Simulation summary

Formula, Case, Functional, Remark, Result
amorphous Ga-Zn-O with Ga:Zn = 1:5, "Zn atom (bonded to 4 O; 2.47 Å from the defect) at interstitial H (charge +1; as a hydroxyl; nearest metals Zn at 2.3 Å, Zn at 2.4 Å, Zn at 2.5 Å, Zn at 2.7 Å and Zn at 3.0 Å)", HSE06 on r2SCAN geometries, such values missed their lab check; a learned potential made the glass, ⁶⁷Zn NMR quadrupolar coupling parameter C_Q 24.7 MHz
low-density a-InGaZnO4 model with ρ = 5.24 g·cm⁻³, "Zn atom (bonded to 4 O; 3.34 Å from the defect) at an O vacancy holding one H (charge +1; as H on metal; the missing O was bonded to 1 In, 2 Ga and 1 Zn; nearest metals Ga at 2.0 Å, Ga at 2.0 Å, Zn at 2.1 Å, In at 2.4 Å and Zn at 3.7 Å)", HSE06 on r2SCAN geometries, such values missed their lab check; a learned potential made the glass; the structure isn't a minimum in HSE06, ⁶⁷Zn NMR quadrupolar coupling parameter C_Q -24.7 MHz
amorphous In-Zn oxide (In:Zn = 1:3), "Zn atom (bonded to 4 O; 2.08 Å from the defect) at an O vacancy holding one H (charge -1; as H on metal; the missing O was bonded to 1 In and 3 Zn; nearest metals Zn at 1.5 Å, Zn at 2.0 Å, Zn at 2.1 Å, In at 2.1 Å and In at 3.5 Å)", r²SCAN, "such values missed their lab check; a learned potential made the glass; it may ionize in a larger cell; metals trap two of the electrons, and in HSE06 such forms are almost never as stable as charge +1; the sign means little, as η is near 1", ⁶⁷Zn NMR quadrupolar coupling parameter C_Q -29.6 MHz; electric field gradient asymmetry parameter 0.91
amorphous In-Zn oxide (In:Zn = 1:2), "Zn atom (bonded to 4 O at 1.91 to 2.07 Å), defect-free, quenched sample 1", HSE06 on r2SCAN geometries, "such values missed their lab check; a learned potential made the glass; the sign means little, as η is near 1", ⁶⁷Zn NMR quadrupolar coupling parameter C_Q -20.6 MHz
amorphous In-Ga-Zn oxide (In:Ga:Zn = 5:1:3), "Zn atom (bonded to 4 O; 3.02 Å from the defect) at interstitial H (charge -1; as a hydroxyl; nearest metals Ga at 2.4 Å, Ga at 2.5 Å, In at 2.6 Å, Zn at 3.0 Å and In at 3.1 Å)", r²SCAN, "such values missed their lab check; a learned potential made the glass; it may ionize in a larger cell; metals trap two of the electrons, and in HSE06 such forms are almost never as stable as charge +1; includes a lasting rearrangement of the glass", ⁶⁷Zn NMR quadrupolar coupling parameter C_Q 34.0 MHz; electric field gradient asymmetry parameter 0.63
amorphous indium gallium zinc oxide with an atomic ratio of In:Ga:Zn = 4:2:3, "Zn atom (bonded to 3 O; 3.78 Å from the defect) at an O vacancy (charge 0; the missing O was bonded to 2 In and 2 Zn; nearest metals In at 2.1 Å, Zn at 2.1 Å, Zn at 2.6 Å, In at 3.2 Å and In at 3.5 Å)", r²SCAN, such values missed their lab check; a learned potential made the glass; it may ionize in a larger cell; includes a lasting rearrangement of the glass, ⁶⁷Zn NMR quadrupolar coupling parameter C_Q 50.3 MHz; electric field gradient asymmetry parameter 0.19
amorphous indium gallium zinc oxide with an atomic ratio of In:Ga:Zn = 3:1:2, "Zn atom (bonded to 4 O at 1.94 to 2.02 Å), defect-free quenched configuration #5", LAK on r2SCAN geometries, such values missed their lab check; a learned potential made the glass, ⁶⁷Zn NMR quadrupolar coupling parameter C_Q 24.6 MHz
amorphous indium gallium zinc oxide with an atomic ratio of In:Ga:Zn = 1:3:6, "Zn atom (bonded to 5 O; 2.45 Å from the defect) at interstitial H (charge +1; as a hydroxyl; nearest metals Zn at 2.5 Å, Zn at 2.5 Å, Zn at 2.5 Å, In at 2.6 Å and Zn at 3.1 Å)", r²SCAN, such values missed their lab check; a learned potential made the glass, ⁶⁷Zn NMR quadrupolar coupling parameter C_Q 12.4 MHz; electric field gradient asymmetry parameter 0.26